r²SCAN+rVV10 predicts that one Ru atom on unsupported 1H-MoS2 monolayer at 6% biaxial tensile strain with a closest pair of S vacancies split between the two faces (as adsorbed) has a q_Bader(Ru) of -0.43 e and a shortest Ru–Mo distance d_min of 2.36 Å. r²SCAN+rVV10//rev-vdW-DF2 predicts that RhCl(CO)2 adsorbed on Rh(111) precovered with 6.0 O per nm² (1.01 nm² cell) (remark: the same calculation in rev-vdW-DF2 missed its lab check on clean surfaces; the slab's lower magnetic state isn't used) has an E_ad (negative = bound) of -2.94 eV and a coverage-induced change in adsorption energy from the clean surface (positive if weaker) of 1.19 eV. RPBE on r²SCAN geometries predicts that interstitial Ta in HfN (space group Fm-3m) (remark: not checked against measurements) has a solution energy of Ta relative to bulk Ta of 11.10 eV. r²SCAN+rVV10 with HSE06 band edges predicts that a N interstitial defect in wurtzite CdS (remark: a lower state may be missing) has an ε(+1/0) − E_v of 1.36 eV, an E_c − ε(+1/0) of 0.87 eV, an ε(0/-1) − E_v of 2.03 eV and an E_c − ε(0/-1) of 0.19 eV. RPBE//r²SCAN+rVV10 gives the reaction HCl(g) → Cl(surface) + 1/2 H2(g) on Cl-covered Si(100) at 1.7 Cl atoms/nm², starting from the clean p(2×2) buckled-dimer surface (cell area 1.18 nm²) (remark: r2SCAN+rVV10 missed its lab check on metals) a mean reaction energy between zero coverage and this coverage of -1.47 eV. r²SCAN ΔSCF on r²SCAN+rVV10 geometries predicts that an Al atom (bonded to 3 C) of gaseous triisopropylaluminium (Al(iPr)3) (isolated molecule) (remark: its lab check passed, but lacked some of these elements) has a ΔBE(Al 2p3/2) vs. gas-phase AlCl3 (reference Al bonded to 3 Cl) of -3.98 eV, an initial-state term of ΔE_B(Al 2p3/2) relative to Al attached to 3 Cl in AlCl3 gas of -3.58 eV and an Al 2p3/2 core-level shift minus its initial-state part, relative to Al bonded to 3 Cl in gas-phase AlCl3 of -0.40 eV. HSE06 on r²SCAN geometries gives an O atom (bonded to 1 In, 1 Ga and 2 Zn; 3.32 Å from the defect) at an O vacancy (charge 0; the missing O was bonded to 3 In and 1 Zn; nearest metals Zn at 1.7 Å, In at 2.1 Å, In at 2.1 Å, In at 2.6 Å and In at 3.5 Å) in non-crystalline In–Ga–Zn oxide with [In]:[Ga]:[Zn] = 2:1:1 (remark: such values missed their lab check; a learned potential made the glass; the sign means little, as η is near 1) a ¹⁷O quadrupolar coupling constant C_Q of 2.56 MHz. DFT-r2SCAN gives O vacancy with 2 added H atoms near the amorphous Al2O3/amorphous In3GaZn2O8 interface (at a depth of 2.6 Å in amorphous In3GaZn2O8 from interface 1) (remark: one site in one model; shallow levels aren't counted; the passivant doesn't stay bonded at the defect; the defect moves or rebonds away from this site; includes a wider rearrangement of the stack) a most stable defect charge state with the Fermi energy at the amorphous In3GaZn2O8 valence-band edge of 4 e and a q at E_F = E_CBM of amorphous In3GaZn2O8 of 2 e. DFT-r2SCAN predicts that cubic (zinc blende) Al0.75Sc0.25N with 18.8 cation% substitutional Zn and compensating N vacancies (6.25% of N sites) (unstressed, disorder represented by a single Al27Sc12Zn9N45 quasirandom cell) (remark: not checked against measurements) has an energy difference from the wurtzite phase, E − E_wurtzite of 95.8 meV per formula unit. PBE0-D3(BJ)//ωB97X-D3(BJ) gives gaseous MnO2F (name: fluorodioxomanganese) (remark: not checked against measurements; the double hybrid and the other functionals disagree; a ground state's spin is unsure) a vertical ionization energy of 11.74 eV and an AEA of 3.34 eV. DLPNO-CCSD(T)/CBS//B3LYP-D4 plus ωB97M-V/SMD solvation gives the conversion of HF and SiF3(OSiH3) to SiF4 and SiH3(OH) in an aqueous medium (purely implicit solvation in pure water, undissociated molecules at 1 M) (remark: checked against only a few measurements; the continuum hydrates HF too weakly) a ΔG_rxn at 25 °C of -10.4 kJ mol⁻¹. HSE06-D3(BJ)//r²SCAN+rVV10 gives the reaction Sn (second layer) + Ge (top layer) → Sn (top layer) + Ge (second layer) (direct exchange between the top two layers; the two bonded atoms swap places directly, with no adatom or vacancy to help) on clean Ge(001)-(2×1) (surface supercell of 2.56 nm²) (remark: not checked against measurements; a bare dimer is flat rather than buckled in some state; a structure isn't fully relaxed; its electronic state is in doubt) an activation energy E_a of 1.52 eV, a reverse activation barrier E_a(rev) of 1.71 eV and an overall kinetic barrier (largest cumulative energy climb between any state and a later one) of 1.52 eV. transition-state theory on HSE06-D3(BJ)//r²SCAN+rVV10 gives the reaction Hf(NEtMe)4 → Hf(NEtMe)3* + NEtMe* (with further changes of bonds; Hf(NEtMe)4 = tetrakis(ethylmethylamido)hafnium) on wurtzite-structure (B4) CoO(0001) with 5.7 bridging OH per nm², standing in for the native oxide of cobalt (10 Pa gas pressure, 1.40 nm² cell) (remark: r2SCAN+rVV10 missed its lab check on sticking probabilities; a higher saddle may lie on the way; includes a rearrangement of the surface; with estimated vibrations) a log10(k/s⁻¹) from the adsorbed state at 250 °C of 5.5. r²SCAN-D4//ωB97X-D3(BJ) predicts that the reaction MgClI(g) + e⁻ → MgCl⁺(g) + I(g) + 2e⁻ (remark: not checked against measurements) has a 0 K thermochemical threshold energy of 11.14 eV. r²SCAN+rVV10 gives a free-standing (001) slab of monoclinic (P21/c) ZrO2 with 6 cation layers (H2O coverage of 4 per 27 Å² on each side) (remark: not checked against measurements) a ⟨q_Bader⟩ of surface H2O not bound to cations of -0.01 e, a ⟨M–H2O⟩ bond length for surface H2O on 1 metal center of 2.32 Å and a ⟨q_Bader⟩ of μ_1-H2O at the surface of 0.00 e. r²SCAN+rVV10//rev-vdW-DF2 predicts that the surface reaction BHN(CH3)2_ads → BN(CH3)2_ads + H_ads on single-crystal Mo(321) (remark: the same calculation in rev-vdW-DF2 missed its lab check) has an activation barrier relative to the adsorbed reactant of 0.15 eV. transition-state theory on rev-vdW-DF2//r²SCAN+rVV10 gives tetrakis(ethylmethylamido)hafnium adsorbed on a full inhibitor layer of aniline (bound by aniline → C6H6N* + ½ H2; 1.9 per nm²) on bare Ru(0001) (1.57 nm² cell) (remark: not checked against measurements; with estimated vibrations) an Arrhenius activation energy of molecular desorption at 250 °C of 0.90 eV, a log10(k_des/s⁻¹) for molecular desorption at 150 °C of 9.8 and a log10(k_des/s⁻¹) for molecular desorption at 250 °C of 11.8. rev-vdW-DF2 gives SiN(CH3)2 adsorbed on Si-terminated IrSi(011) (axes b < a < c) an adsorbate net charge from Bader charge analysis of 0.28 e, an adsorption-induced work function shift Δφ for a surface area of 1.57 nm² per adsorbate of -0.56 eV and a harmonic ν_max of the adsorbate of 3014 cm^-1. r²SCAN+rVV10 gives the etch step (*NH)2(*O)Si(OH) + HF(g) → (*NH)2SiF(OH) + *OH (HF breaking the Si-O back bond, with a neighbouring group of the surface as the proton's relay) on amorphous Si2N2O with 1.7 NH2, 3.4 OH and 3.4 NH per nm² (at the Si that starts bonded to O at 1.62, O at 1.66, N at 1.70 and N at 1.73 Å, whose 1.66 Å bond breaks, 1.18 nm² cell) (remark: its edge-sharing tetrahedra may be unusually reactive; one patch of a glass that a learned potential made; one site of one small amorphous model; the surface is metastable, as it has a lower form) a ΔE_ZPE for forming the product from the separated reactants of 0.07 eV. transition-state theory on r²SCAN+rVV10 predicts that WCl5 adsorbed on a full inhibitor layer of acetic acid (bound by AcOH + NH2* → C2H3O2* + NH3; 4.3 per nm²), less one molecule per cell, on amorphous Si3N4 with 4.3 NH2 and 4.3 NH per 100 Å² of surface (supercell area of 1.16 nm²) (remark: not checked against measurements; one patch of a glass that a learned potential made; the slab has a lower form; with estimated vibrations) has an Arrhenius activation energy of molecular desorption at 400 °C of 1.32 eV, a log10 of the pre-exponential for desorption of the adsorbed molecule without reaction, in s⁻¹, at 400 °C of 18.1, a log10(k_des/s⁻¹) for molecular desorption at 250 °C of 5.4, a log10(k_des/s⁻¹) for molecular desorption at 400 °C of 8.2 and a log10(k_des/s⁻¹) for molecular desorption at 550 °C of 10.0. r²SCAN+rVV10 gives a surface O atom (bonded to 2 H and Al; donating an H bond to O; level with the adsorbate-free surface's top heavy atom) beside reacted CF3COOH (split into C2F3O2 (on Al) and H (on O)) on non-crystalline Al2O3 carrying 7.2 OH per nm² of surface (adsorbed at an areal density of 0.90/nm²) (remark: one small patch, and a learned potential made the glass; the surface is metastable, as it has a lower form; other products may be lower) a min. O-H bond distance of 0.97 Å, a longest O–H bond length of 1.01 Å, a d_O-Al of 1.91 Å and a H···O distance as donor D in D–H···O of 1.62 Å. B2GP-PLYP-D3(BJ)//ωB97X-D3(BJ) predicts that the reaction CFClI(g) + e⁻ → CClI⁺(g) + F(g) + 2e⁻ (remark: not checked against measurements) has a 0 K thermochemical threshold energy of 12.70 eV. DFT-r2SCAN predicts that a C dangling bond (backed by three Si, a C adatom over a second-layer C) near the interface of SiO2 on the polar faces of 4H-SiC (0.5 Å into the amorphous SiO2 from interface 1, the Si face, (0001), of 4H-SiC against SiO2, total charge 0, reaction: C• + H2 → C-H + H) (remark: one path at one site in one model; the released atom ends up bonded, not free; the same calculation in HSE06 missed its lab check) has an initial-state energy relative to the isolated neutral dangling bond and gas-phase H2 of 0.05 eV, an apparent reaction barrier measured from the isolated neutral dangling bond and gaseous H2 of 0.61 eV, a final-state energy, E_FS, with the bare neutral dangling bond and H2 in the gas phase as the energy zero of -2.09 eV and an E(separated products) − E(separated reactants) of 0.09 eV. PBEsol ΔSCF on HSE06 geometries predicts that a Si atom (bonded to 1 H at 1.65 Å, 2 Si at 2.33 to 2.34 Å and 2 Ge at 2.37 to 2.56 Å; bonded to the added H; 7.5 Å into the Si0.75Ge0.25 from the Si0.75Ge0.25/SiO2 interface at the channel's upper face) at interstitial H (charge -1; 7.5 Å into the Si0.75Ge0.25 from the Si0.75Ge0.25/SiO2 interface at the channel's lower face) in a stack of HfO2/SiO2/Si0.75Ge0.25(001) (channel strained to Si) (remark: atoms' shifts narrowly missed their lab check; one small model of the interface; the alloy is an ordered stand-in; the frozen core made Si's shifts 12% too large in test molecules) has a Si 2p CLS vs. the same atom with the defect absent of -0.40 eV, an initial-state term of ΔE_B(Si 2p) relative to the same atom in the defect-free model of -0.44 eV and a final-state (screening) contribution to the Si 2p binding energy shift relative to the same atom in the defect-free structure of 0.04 eV. r²SCAN+rVV10 gives a vacuum-separated HfO2 (001) slab containing 6 cation planes and constructed from the nonpolar orthorhombic structure (space group Pbcn) (orientation given for a 4.9 × 5.7 × 5.2 Å bulk cell, each surface carrying 1 adsorbed H2O per 28 Å²) (remark: not checked against measurements) an eff. coordination no., cation layer 1 from the surface, avg. of both faces of 5.3, an eff. coordination no., cation layer 2 from the surface, avg. of both faces of 5.9 and an eff. coordination no., cation layer 3 from the surface, avg. of both faces of 5.9. r²SCAN+rVV10//rev-vdW-DF2 predicts that CH3NCH adsorbed on C54-TiSi2(111) with Si termination (remark: the same calculation in rev-vdW-DF2 missed its lab check) has a formation energy relative to CH4(g), NH3(g) and H2(g) of 2.11 eV. ωB97M-V//ωB97X-D3(BJ) gives the gas-phase dissociation GeH2(NH3)⁻ (in loosely held pieces) → GeH2⁻ + NH3 (remark: not checked against measurements) a fragmentation energy at 0 K of 0.23 eV. ωB97X-D3(BJ) predicts that gaseous Zr(NMe2)(OH)2 (name: (dimethylamido)dihydroxozirconium) has an internuclear separation R(Zr–N) of 2.027 Å, a center–ligand internuclear distance R(Zr–O) of 1.946 Å, a N-Zr-O bond angle of 115 degrees and an oxygen–zirconium–oxygen angle of 130 degrees. HSE06 on r²SCAN geometries gives a Ga atom (bonded to 4 O; 3.38 Å from the defect) at interstitial H (charge -1; as a hydroxyl; nearest metals In at 2.6 Å, In at 2.7 Å, In at 3.0 Å, Zn at 3.0 Å and In at 3.2 Å) in non-crystalline In–Ga–Zn oxide with [In]:[Ga]:[Zn] = 4:2:3 (remark: such values missed their lab check; a learned potential made the glass; metals trap two of the electrons, and in HSE06 such forms are almost never as stable as charge +1) a ⁷¹Ga QCC (C_Q) of 6.7 MHz. DFT-HSE06 predicts that a substitutional Ba impurity at the Sc site in ScAl7N8 (space group Cm, no. 8) (alloy with ordered site occupancies) (remark: this charge state isn't settled) has a r_min(Ba–N), charge state q = +3 of 2.33 Å and a Ba off-site displacement, q = +3 of 0.05 Å. DFT-r2SCAN predicts that interstitial C next to interstitial O in 4H-SiC (space group P63mc) (4H polytype, charge 0, C1 symmetry, local vibrational mode: the 2nd highest of 6) has a fraction of the mode's kinetic energy on a C atom 1.48 Å from the defect's O atom of 0.44, a fraction of the mode's kinetic energy localized on the defect's C atom of 0.25, a fraction of the mode's kinetic energy localized on the defect's O atom of 0.20, a fraction of the mode's kinetic energy on a Si atom 1.72 Å from the defect's C atom of 0.03 and a vibration angle of the defect's C atom with respect to the c-axis of 81 degrees. r²SCAN+rVV10 predicts that the reaction F(g) → F(surface) on F-adsorbed W(110) (θ = 10.6 F/nm², initially adsorbate-free surface) (cell area 0.85 nm²) (remark: this method missed its lab check) has a mean reaction energy between zero coverage and this coverage of -5.06 eV.